[optB88-vdW//rev-vdW-DF2] CH3CH2I(ads) → CH3CHI(ads) + H(ads) on Mo(110) at a CO precoverage of 10.7 nm⁻², periodic surface cell of 1.12 square nanometres (remark: not checked against measurements; the layer rearranges into a higher form than its reference, and a lower one may exist; an adsorbed state may be short-lived): reaction energy (each species adsorbed separately) = 0.96 eV
[rev-vdW-DF2] splitting of Ir acetylacetonate, Ir(acac)*, into Ir* and acac* on Ir(100), acac: acetylacetonate (remark: this method puts whole depositions too far uphill): reaction energy (each species adsorbed separately) = 0.09 eV
[optB88-vdW//rev-vdW-DF2] cyclo[C(CCH2)CHCHCHCH]* + * → cyclo[C(CCH2)CCHCHCH]* + H* on CoSi2(110) (Co/Si-terminated) (remark: not checked against measurements): reaction energy (each species adsorbed separately) = -0.09 eV
[rev-vdW-DF2//r2SCAN+rVV10] Ge(110) with a full layer of H, one on each top Ge atom, etch step (*Ge)(*GeH)2GeF + F(g) → (*GeH)2GeF2 + *Ge• (F• breaking the Ge-Ge back bond), in-plane supercell area: 1.36 nm2 (remark: not checked against measurements): reaction energy (from the separated reactants to the product) = -3.29 eV
[HSE06-D3(BJ)//r2SCAN+rVV10] β-Si3N4(0001) with 6.0 NH2 and 6.0 NH per nm², etch step (*N)2Si(OH)2 + H2O(g) + H2O(g) → (*N)Si(OH)3 + *NH + H2O(g) (H2O breaking the Si-N back bond, with a second H2O as the proton's relay; once the site has reacted with 1 H2O; the site also has a dative bond to *NH2), 1.50 nm² cell (remark: not checked against measurements; includes the relief of any strain from the step before; other bonds change too): reaction energy (from the separated reactants to the separated products) = -0.99 eV, reaction energy (from the separated reactants to the adsorbed products, before desorption) = -1.71 eV
[RPBE//rev-vdW-DF2] CCCHCC* → CCHCC* + C* on the (101) facet of θ-CuAl2, Al/Cu-terminated (remark: not checked against measurements; the surface itself rearranges): reaction energy (each species adsorbed separately) = 0.96 eV
[RPBE//rev-vdW-DF2] cleavage of NH3* into NH2* and H* on the (111) face of rhodium predosed with 2.5 Me-amd per square nanometre, 1.57 nm² cell, Me-amd: N,N'-dimethylacetamidinate (remark: not checked against measurements): reaction energy (each species adsorbed separately) = 0.03 eV
[rev-vdW-DF2] *Al(C2H5)3I + *Cu → *Al(C2H5)2I + *Cu(C2H5) on CuAl(001) (η2, Al/Cu-terminated, cell axes b < c < a) (remark: this method puts whole depositions too far uphill): reaction energy (each species adsorbed separately) = -0.84 eV